According to r2SCAN meta-GGA, an O atom (bonded to 3 Ga and 1 Zn; 3.10 Å from the defect) at interstitial H (charge -1; as a hydroxyl; nearest metals Zn at 2.5 Å, Ga at 2.8 Å, In at 2.9 Å, Zn at 3.0 Å and Ga at 3.1 Å) in a-InGaZnO₄ model prepared by cooling at 270 K/ps (remark: not checked against measurements; a learned potential made the glass; metals trap two of the electrons, and in HSE06 such forms are almost never as stable as charge +1; includes a lasting rearrangement of the glass; without the cell's charged background, about 0.2 eV higher per unit of positive charge; with the core hole its sign may differ) has a ΔE_B(O 1s, initial state) with respect to the pristine-film O average of 0.56 eV and an initial-state oxygen 1s core-electron binding energy minus that of the same atom without the defect of -0.13 eV.
At the r2SCAN on HSE06 geometries level, the V_Si–P_Ge pair in zinc-blende SiGe (an ordered alloy, charge -1, spin 1, about C3v symmetry, nucleus: Ge with 4 Si at 2.40 to 2.41 Å, 4.09 Å from the atom with the most spin, mean of 3 alike) (remark: the ground state is unsure) shows a local spin population from Voronoi analysis of 0.026 electrons.
According to r2SCAN+rVV10, wurtzite-phase Al₀.₇₅Sc₀.₂₅N in which 4.17% of the anions are replaced by carbon and 4.17% by oxygen (cell and ions relaxed to zero stress, single Al₃₆Sc₁₂C₂N₄₄O₂ SQS cell) (remark: this method missed its lab check) has a k_t² of 17.5 %.
According to r2SCAN meta-GGA, a Ga atom (bonded to 4 O and 1 H; to 4 O without the defect; 1.55 Å from the defect) at an O vacancy holding two H (charge +2; as one H on metal and a hydroxyl; the missing O was bonded to 1 In and 2 Ga; nearest metals Ga at 1.6 Å, Ga at 2.0 Å, In at 2.6 Å, Ga at 3.2 Å and Ga at 3.3 Å) in amorphous phase of In-Ga-Zn-O with 1:4:1 cation stoichiometry (remark: such values missed their lab check; a learned potential made the glass) has a ⁷¹Ga QCC (C_Q) of 16.1 MHz and an asymmetry parameter of the nuclear quadrupole interaction of 0.52.
At the r2SCAN+rVV10 level, lone sodium atom on a free-standing one-layer 1H-WSe₂ membrane with a top-side Se vacancy dimer (transition state for permeation through the layer) shows a deformation energy of the sheet of 5.69 eV.
According to LAK on r2SCAN geometries, a Ga atom (bonded to 4 O; 3.56 Å from the defect) at interstitial H (charge +1; as a hydroxyl; nearest metals In at 2.7 Å, In at 2.7 Å, In at 2.7 Å, Ga at 3.0 Å and In at 3.3 Å) in indium gallium oxide (amorphous, 1 In per 1 Ga) (remark: such values missed their lab check; a learned potential made the glass; the sign means little, as η is near 1) has a ⁷¹Ga QCC (C_Q) of -22.4 MHz.
At the TASK on r2SCAN geometries level, heavily tin-doped β-Ga₂O₃ (C2/m) with dopants occupying 4.17% of the gallium sites (1.6×10²¹ atoms/cm³) (ordered array of neutral impurities, 6 nearest-neighbor O, pure host's r2SCAN lattice, local symmetry C_s, spin-orbit coupling neglected) (remark: the same calculation in HSE06 missed its lab check; the Fermi level is uncertain) shows an E_F − E_V of 5.168 eV and an increase in the optical gap ΔE_g,opt of 1.125 eV.
According to DFT (PBEsol), vacancy-compensated Ba-doped Pca2₁ Hf₀.₇₅Zr₀.₂₅O₂, Ba on 3.12% of cation sites and vacancies on 1.56% of O sites (cell and ions relaxed to zero stress, single Hf₂₃Zr₈BaO₆₃ SQS cell) (remark: not checked against measurements) has a lattice constant a of 5.256 Å, a cell parameter b of 5.028 Å and a cell parameter c of 5.076 Å.
According to transition-state theory on r2SCAN+rVV10, the reaction [C4H4N]* + MoO2Cl2 → Cl* + [C4H4N]MoO2Cl* at a full inhibitor layer of pyrrole (bound by pyrrole → C4H4N* + ½ H2; 4.6 per nm²) on bare Mo(110) (1.54 nm² cell, gas at 10 Pa) (remark: not checked against measurements; from a constrained structure, not a true saddle; the adsorbed precursor is ionized, so this holds only at about one per cell; with estimated vibrations) has a log10 of the first-order pre-exponential factor for reaction of the adsorbed species in s⁻¹ at 400 °C of 11.5 and a log10 of the first-order rate constant for reaction of the adsorbed species, in s⁻¹, at 400 °C of 5.7.
At the r2SCAN meta-GGA level, wurtzite AlN doped with 66.7% Ga on the cation sites (single-domain, fully relaxed Ga₃₂Al₁₆N₄₈ supercell, one special quasi-random structure) (remark: not checked against measurements) shows an elastic stiffness coefficient c11 (Voigt notation) of 375 GPa, an elastic stiffness coefficient c12 (Voigt notation) of 134 GPa, an elastic stiffness coefficient c13 (Voigt notation) of 97 GPa, an elastic stiffness coefficient c33 (Voigt notation) of 402 GPa and an elastic stiffness coefficient c44 (Voigt notation) of 104 GPa.
According to DD-PBE0 on HSE06 geometries, P_Ga in ZB GaAs (charge +1, spin 1/2, about C3v symmetry, nucleus: As with 4 Ga at 2.45 to 2.46 Å, 3.99 Å from the atom with the most spin, mean of 6 alike) (remark: the isotropic part lacks core polarization) has an A_iso(⁷⁵As) of 45.7 MHz and a ⁷⁵As anisotropic HFCC (A∥ − A_iso)/2 of 3.23 MHz.
At the rev-vdW-DF2 level, *SiCl₂I₂ → *SiClI₂ + *Cl on CoSi₂(111) (Si-terminated) (remark: this method missed its lab check) shows an activation energy from the adsorbed reactant of 0.93 eV and a transition-state energy relative to the gas-phase reactant of 0.36 eV.